Simulation summary

At the HSE06 on r2SCAN geometries level, the recoil ejection of SiH3 from the surface of HCl-modified H-Si(111) (originally one H on each top Si, 3.5 HCl/nm² added) (kick along the outward normal to the group SiH3 as a whole, which has 1 Si-Si bond to the surface and whose Si lies 0.89 Å below the highest atom, 1.15 nm² cell at 0 K) (remark: the same calculation in r2SCAN missed its lab check on differences between elements' cohesive energies) shows a frozen-atom removal energy (to take neutral SiH3 far away with every atom frozen) of 3.04 eV.
According to RPBE on r2SCAN geometries, the recoil ejection of TiO from the surface of (100) surface of TiN, initially bare, where 8.4 N per nm² are each replaced by 2 O (kick along the outward normal to the group TiO as a whole with ligands that it shared with its neighbours, which has 1 Ti-N, 3 Ti-O and 2 O-Ti bonds to the surface and whose Ti lies 2.55 Å below the highest atom, 0.71 nm² cell at 0 K) (remark: not checked against measurements) has a frozen-atom removal energy (to take neutral TiO far away with every atom frozen) of 10.07 eV.
According to RPBE on r2SCAN geometries, the recoil ejection of F from the surface of hydroxylated monoclinic HfO2(-111), with 2.3 terminal OH and 2.3 bridging OH per nm², then modified (OH replaced by F: 3.1 per nm²) (kick along the outward normal to the F atom, which has 2 F-Hf bonds to the surface and lies 1.11 Å below the highest atom, 1.31 nm² cell at 0 K) (remark: not checked against measurements) has a frozen-atom removal energy (to take neutral F far away with every atom frozen) of 6.88 eV.
According to r2SCAN, the recoil ejection of S from the surface of clean Cu(110) + 1.4 S/nm² (kick along the outward normal to the S atom, which has 5 S-Cu bonds to the surface and is outermost, 0.72 nm² cell at 0 K) (remark: this method missed its lab check on differences between elements' cohesive energies) has a frozen-atom removal energy (to take neutral S far away with every atom frozen) of 5.23 eV.
According to PBEsol on r2SCAN geometries, the recoil ejection of MoN from the surface of clean Mo(110) + 4.8 N/nm² (kick along the outward normal to the group MoN as a whole with ligands that it shared with its neighbours, which has 10 Mo-Mo, 1 Mo-N and 2 N-Mo bonds to the surface and whose Mo lies 0.94 Å below the highest atom, 0.84 nm² cell at 0 K) (remark: the same calculation in r2SCAN missed its lab check on differences between elements' cohesive energies) has a frozen-atom removal energy (to take neutral MoN far away with every atom frozen) of 12.66 eV.
At the RPBE on r2SCAN geometries level, the recoil ejection of SiCl3 from the surface of (0001) face of α-quartz SiO2, 9.7 geminal silanols per nm², modified by replacing OH with Cl (9.7 per nm²) (kick along the outward normal to the group SiCl3 as a whole, which has 1 Si-O bond to the surface and whose Si lies 1.94 Å below the highest atom, 1.44 nm² cell at 0 K) (remark: not checked against measurements) shows a frozen-atom removal energy (to take neutral SiCl3 far away with every atom frozen) of 3.89 eV.
At the r2SCAN+rVV10 on r2SCAN geometries level, the recoil ejection of N from the surface of self-supported h-BN sheet one atomic layer thick (kick 25° from the outward normal at a random open azimuth to the N atom, which has 3 N-B bonds to the surface and is outermost, 4.06 nm² cell at 0 K) (remark: not checked against measurements) shows a frozen-atom removal energy (to take neutral N far away with every atom frozen) of 13.24 eV.
According to r2SCAN+rVV10 on r2SCAN geometries, the recoil ejection of Ga from the surface of rearranged form of bare β-Ga2O3(010) (kick 50° from the outward normal at a random open azimuth to the Ga atom, which has 4 Ga-O bonds to the surface and lies 0.29 Å below the highest atom, 1.37 nm² cell at 0 K) (remark: not checked against measurements) has a frozen-atom removal energy (to take neutral Ga far away with every atom frozen) of 11.38 eV.
According to PBEsol on r2SCAN geometries, the recoil ejection of Ga(NH2) from the surface of GaN(10-10), with one NH2 on each top Ga and one H on each top N (kick along the outward normal to the group Ga(NH2) as a whole, which has 3 Ga-N bonds to the surface and whose Ga lies 2.47 Å below the highest atom, 0.99 nm² cell at 0 K) (remark: not checked against measurements) has a frozen-atom removal energy (to take neutral Ga(NH2) far away with every atom frozen) of 7.49 eV.
At the PBEsol on r2SCAN geometries level, the recoil ejection of F from the surface of initially clean asymmetric-dimer Ge(100)-p(2×2) with HF added to a coverage of 3.1 × 10¹⁴ cm⁻² (kick along the outward normal to the F atom, which has 1 F-Ge bond to the surface and is outermost, 1.28 nm² cell at 0 K) (remark: the same calculation in r2SCAN missed its lab check on differences between elements' cohesive energies) shows a frozen-atom removal energy (to take neutral F far away with every atom frozen) of 5.20 eV.
At the HSE06 on r2SCAN geometries level, the recoil ejection of Cl from the surface of reconstructed amorphous Si3N4 with NH2 and NH, plus 0.9 HCl per nm² (kick along the outward normal to the Cl atom, which has 1 Cl-Si bond to the surface and lies 0.42 Å below the highest atom, 1.16 nm² cell at 0 K) (remark: not checked against measurements; a learned potential made the glass) shows a frozen-atom removal energy (to take neutral Cl far away with every atom frozen) of 4.99 eV.
At the r2SCAN+rVV10 on r2SCAN geometries level, the recoil ejection of Au from the surface of bare Au(100) (kick along the outward normal to the Au atom, which has 8 Au-Au bonds to the surface and is outermost, 1.35 nm² cell at 0 K) (remark: the same calculation in r2SCAN missed its lab check on differences between elements' cohesive energies) shows a frozen-atom removal energy (to take neutral Au far away with every atom frozen) of 4.35 eV.
At the RPBE on r2SCAN geometries level, the recoil ejection of Al from the surface of clean Al(100) + 0.8 F/nm² (kick along the outward normal to the Al atom, which has 8 Al-Al and 1 Al-F bonds to the surface and lies 1.16 Å below the highest atom, 1.27 nm² cell at 0 K) (remark: the same calculation in r2SCAN missed its lab check on differences between elements' cohesive energies) shows a frozen-atom removal energy (to take neutral Al far away with every atom frozen) of 3.75 eV.
According to r2SCAN, the recoil ejection of GeHSiCl3 from the surface of Si0.5Ge0.5(100)-(2×1), with one H on each dimer atom, then modified (added HCl: 3.3 per nm²) (kick along the outward normal to the group GeHSiCl3 as a whole, which has 1 Ge-Ge and 1 Ge-Si bonds to the surface and whose Ge lies 3.46 Å below the highest atom, 1.22 nm² cell at 0 K) (remark: not checked against measurements) has a frozen-atom removal energy (to take neutral GeHSiCl3 far away with every atom frozen) of 4.34 eV.
According to r2SCAN+rVV10 on r2SCAN geometries, the recoil ejection of Si from the surface of bare NiSi(010), in the setting Pnma, whose b is the shortest axis (kick 25° from the outward normal at a random open azimuth to the Si atom, which has 4 Si-Ni and 1 Si-Si bonds to the surface and lies 0.01 Å below the highest atom, 1.13 nm² cell at 0 K) (remark: not checked against measurements) has a frozen-atom removal energy (to take neutral Si far away with every atom frozen) of 6.41 eV.
At the r2SCAN level, the recoil ejection of O from the surface of clean Ru(10-10) + 17.4 O/nm² (kick along the outward normal to the O atom, which has 2 O-Ru bonds to the surface and is outermost, 0.92 nm² cell at 0 K) (remark: this method missed its lab check on differences between elements' cohesive energies) shows a frozen-atom removal energy (to take neutral O far away with every atom frozen) of 5.95 eV.
At the r2SCAN level, the recoil ejection of Cl from the surface of OH-bearing amorphous InGaZnO4 in reconstructed form, with HCl added at 3.4 per nm² (kick along the outward normal to the Cl atom, which has 1 Cl-Zn bond to the surface and is outermost, 1.16 nm² cell at 0 K) (remark: not checked against measurements; a learned potential made the glass) shows a frozen-atom removal energy (to take neutral Cl far away with every atom frozen) of 4.54 eV.
At the r2SCAN level, the recoil ejection of MoO from the surface of monolayer of MoS2, then modified (S replaced by 2 O: 8.6 per nm²) (kick along the outward normal to the group MoO as a whole with ligands that it shared with its neighbours, which has 3 Mo-S, 3 Mo-O and 1 O-Mo bonds to the surface and whose Mo lies 3.35 Å below the highest atom, 1.40 nm² cell at 0 K) (remark: not checked against measurements) shows a frozen-atom removal energy (to take neutral MoO far away with every atom frozen) of 13.06 eV.
According to r2SCAN, the recoil ejection of CH from the surface of diamond(100)-(2×1), with one H on each dimer atom (kick along the outward normal to the group CH as a whole, which has 3 C-C bonds to the surface and whose C lies 1.01 Å below the highest atom, 1.01 nm² cell at 0 K) (remark: this method missed its lab check on differences between elements' cohesive energies) has a frozen-atom removal energy (to take neutral CH far away with every atom frozen) of 11.65 eV.
At the r2SCAN+rVV10 on r2SCAN geometries level, the recoil ejection of Cl from the surface of chlorinated rutile TiO2(110), with 2.6 terminal Cl and 2.6 bridging Cl per nm² (kick along the outward normal to the Cl atom, which has 1 Cl-Ti bond to the surface and is outermost, 1.15 nm² cell at 0 K) (remark: not checked against measurements) shows a frozen-atom removal energy (to take neutral Cl far away with every atom frozen) of 4.29 eV.